DFT results

SnPbSTe (space group C2/m), +1% uniaxial strain parallel to [010] by PBEsol → computed band gap 0.00 eV
Co3RuSi4 (space group R3), biaxially strained by +1% in the (0001) plane by PBE → computed band gap 0.00 eV
Pb8Sb4OH2 (space group I4/mmm) by vdW-DF → computed band gap 0.00 eV
AgRe2 (space group Fmmm) by PBE → computed band gap 0.00 eV
cotunnite hafnium(IV) oxide, biaxially strained by +1% in the (010) plane by SCAN → computed band gap 3.69 eV; vs measured: unstrained HfO2 (monoclinic, P21/c): band gap 5.7 eV
Nb5Cu4Si4 (space group I4/m), +1% biaxial strain in the (001) plane, other dimensions held by PBE → computed band gap 0.00 eV
Ti2Fe4SnC (space group P4/mmm), at 5 GPa by r2SCAN → computed band gap 0.00 eV
AgAu3Pd (space group P3m1) by r2SCAN → computed band gap 0.00 eV